DFT results

Within r2SCAN+rVV10, sodium hexafluoroplumbate (Na2PbF6) (Immm) is found to have a CBM effective mass of 0.82 m0.
HO–Si(NH)–S–Si–OH dimers at −1% strain was studied in r2SCAN ΔSCF with a full core hole, where its O 1s core-level shift equals 0.55 eV, its ΔE_B(Si 2p) of the left atom equals 1.53 eV and its right-atom Si 2p BE shift equals 1.41 eV.